Simulation summary

We ran DFT-HSE06 on an oxygen–aluminum divacancy (Vac_{O}–Vac_{Al}) in rhombohedral perovskite lanthanum aluminum oxide (ground-state structure at each charge state q) (remark: rough, as the host's stress is far from linear; not checked against measurements) and found that its pressure coefficient of the (-2/-3) charge transition level with respect to the valence band edge is 13 meV/GPa and its pressure coefficient of EC − ε(-2/-3) is -22 meV/GPa.
When the vacancy–Mg complex (Vac_{O}–Mg_{Si}) in low quartz (silicon dioxide) (ground-state structure at each charge state q) is calculated with DFT-HSE06 (remark: energies and stresses disagree on it; its two charges lie on unlike sites or axes; not checked against measurements), the pressure coefficient of the (0/-1) charge transition level with respect to the valence band edge is 71 meV/GPa and the pressure coefficient of EC − ε(0/-1) is 35 meV/GPa.